Compound  Space group  Case  Functional  Result
orthorhombic rubidium bisulfide  Cmcm  at 1.5 GPa  r²SCAN  longest Rb bond length in the first coordination shell 3.557 Å; volume strain εV -9.367 %
Rb4AlGa3Si2Ge2  Imm2  -  r²SCAN  longest Rb bond length in the first coordination shell 4.251 Å
orthorhombic RbKPdBr4  Pmmm  -  r²SCAN  longest Rb bond length in the first coordination shell 3.512 Å
monoclinic RbAsS2  Cc  -1% biaxial strain in the (010) plane  r²SCAN  longest Rb bond length in the first coordination shell 3.631 Å; out-of-plane strain normal to (010) 0.549 %
orthorhombic CsRbLi4BiSb  Pmm2  -  HSE06  longest Rb bond length in the first coordination shell 4.158 Å
RbKS5  Cm  at 4.5 GPa  r²SCAN  longest Rb bond length in the first coordination shell 3.421 Å; volume strain εV -22.77 %
RbLi2BiBr3Cl3  P1  +0.5% biaxial strain in the (100) plane  r²SCAN  longest Rb bond length in the first coordination shell 3.595 Å; out-of-plane strain normal to (100) -0.364 %
RbKAuAs  P21/m  -2.25% biaxial strain in the (010) plane  r²SCAN  longest Rb bond length in the first coordination shell 4.196 Å; out-of-plane strain normal to (010) 2.464 %
RbCdIrBr4Cl2  C2  +1.2% biaxial strain in the (100) plane  r²SCAN  longest Rb bond length in the first coordination shell 3.559 Å; out-of-plane strain normal to (100) -1.167 %
monoclinic CsK2RbAu2P2  Pm  -2% biaxial strain in the (001) plane  HSE06  longest Rb bond length in the first coordination shell 4.229 Å; out-of-plane strain normal to (001) 2.465 %
orthorhombic Rb2TeS2  Cmc2_1  +1% biaxial strain in the (001) plane  r²SCAN  longest Rb bond length in the first coordination shell 4.017 Å; out-of-plane strain normal to (001) -0.473 %
monoclinic CsRbK2Cd4As4  C2/m  -1.2% uniaxial strain along [001]  r²SCAN  longest Rb bond length in the first coordination shell 3.882 Å; strain averaged over the two transverse directions 0.346 %
monoclinic Rb2CuAgZn2Se4  C2/m  -2.4% uniaxial strain along [100]  r²SCAN  longest Rb bond length in the first coordination shell 4.506 Å; strain averaged over the two transverse directions 0.721 %
CsRb3H4Se4  P1  -  r²SCAN  longest Rb bond length in the first coordination shell 3.885 Å
orthorhombic RbInSe  Cmcm  +1% uniaxial strain along [010]  r²SCAN  longest Rb bond length in the first coordination shell 4.399 Å; strain averaged over the two transverse directions -0.169 %
orthorhombic CsRbSbF5  Amm2  -  r²SCAN  longest Rb bond length in the first coordination shell 3.488 Å